Task: estimate the HSEsol result for an ultrathin sheet of PtNbS2Se2 [Pm] (N = 3 layers).
Answer: density of states within about 0.2 eV of the Fermi level 0.394 states/eV per atom

Task: estimate the r²SCAN result for gold incorporated on the nickel sublattice in NiRh2YSi2 [Imma] (substitution level 1/6).
Answer: lattice constant a 7.148 Å, lattice constant b 9.197 Å, lattice constant c 5.571 Å, mean distance from the doped site to its 4 nearest neighbours 2.486 Å and change in volume per atom 1.856 %

Task: estimate the rVV10 result for a neutral selenium antisite on the sulfur site (next to 1 Ta and 2 W) in W3TaS4Se4 [Imm2] (24 atoms/cell).
Answer: density of states within about 0.4 eV of the Fermi level 0.308 states/eV per atom

Task: estimate the r²SCAN result for magnesium incorporated on the indium sublattice (site 3 of 5) in Al2In5P7 [P1] (substitution level 1/10).
Answer: substitution energy 0.4 eV

Q: What does PBEsol give for Bi substituting for Sn (site 3 of 3) in Sn5Se7 [C2/m] (6.67% Bi)?
A: The density of states within about 0.4 eV of the Fermi level is 0.335 states/eV per atom.

Q: What does r²SCAN give for Zn2ZrY [P4/mmm]?
A: The theoretical band gap is 0.0 eV.

Task: estimate the r²SCAN result for Sb substituting for Co in CuCoSnS4 [Imma] (1 in 4) (remark: doubtful: the moment doesn't fit the electron count, so bands are partly filled on this k-mesh).
Answer: net spin moment of the cell 1 μB and largest spin moment on one atom 0.751 μB

Task: estimate the r²SCAN result for the (001) surface of TiTaMo2 [Cmcm] (9.0 Å film).
Answer: work function 4.6 eV

Q: What does HSE06 give for lead incorporated on the rhodium sublattice in L12 Rh3Ta (substitution level 1/24)?
A: The density of states within about 0.4 eV of the Fermi level is 0.371 states/eV per atom.

Task: estimate the r²SCAN result for gold incorporated on the zinc sublattice (site 1 of 4) in Zn4Hg2SeTe5 [P3m1] (substitution level 1/12).
Answer: substitution energy 1.5 eV

Q: What does r²SCAN+D3(BJ) give for the (001) surface of Na4UO5 [I4/m] (9.2 Å film)?
A: The theoretical smallest direct gap is 2.301 eV.

Task: estimate the mBEEF result for hafnium incorporated on the aluminum sublattice in rhombohedral AlLaO3 [R-3c] (substitution level 1/8) (remark: doubtful: it includes the strain energy of another functional's geometry).
Answer: substitution energy 1.8 eV

Task: estimate the r²SCAN result for a neutral vacancy on the nickel sublattice (8-fold site) in Sn3Cu2AuNi6 [I4/mmm] (24-atom supercell, referenced to the pure elements).
Answer: formation energy 0.1 eV

Q: What does optPBE-vdW give for the AlCuAg(010) surface [P21/m] (11.0 Å thick) (remark: doubtful)?
A: The density of states within about 0.2 eV of the Fermi level is 0.265 states/eV per atom.

Task: estimate the HSE06 result for a neutral vacancy on the sulfur sublattice (site 3 of 6) in YNaP2S6 [P-1] (40-atom supercell, referenced to the pure elements).
Answer: formation energy 1.3 eV

Task: estimate the HSE06 result for Cd8Se3Te5 [Cm].
Answer: lattice constant a 9.059 Å, lattice constant b 18.11 Å and lattice constant c 7.838 Å

Q: What does LDA give for antimony incorporated on the selenium sublattice in chalcopyrite AlAgSe2 (substitution level 1/16)?
A: The net spin moment of the cell is 0.999 μB and the largest spin moment on one atom is 0.535 μB.

Task: estimate the r²SCAN result for the (10-10) surface of YTaN2 [R-3m] (3.7 Å film).
Answer: work function 3.5 eV

Task: estimate the MACE-MPA-0 (machine-learned potential) result for iron incorporated on the indium sublattice (site 2 of 3) in In3P2As [P-4m2] (substitution level 1/24).
Answer: substitution energy 1.3 eV

Task: estimate the BEEF-vdW result for GaAl2In2Sc2N7 [Cm] (remark: doubtful: it includes the strain energy of another functional's geometry).
Answer: energy of mixing from Sc2In2Ga3N7 and Sc2In2Al3N7 in the Cm structure 1.802 meV/atom

Q: What does PBEsol give for a neutral Ba vacancy in Ba2AuO2Cl [R-3m] (42-atom cell)?
A: The net spin moment of the cell is 2 μB and the largest spin moment on one atom is 0.175 μB.

Q: What does HSE06 give for the (110) surface of ZnInSn [F-43m] (13.9 Å film) (remark: doubtful: it includes the strain energy of another functional's geometry)?
A: The surface energy is 0.4 J/m².

Q: What does AM05 give for Cd4RbP2As [R-3m] (remark: doubtful: it includes the strain energy of another functional's geometry)?
A: The formation energy is -0.2 eV per atom.

Q: What does HSE06 give for Ti2PdSi2 [P4/mbm]?
A: The formation energy is -0.9 eV per atom.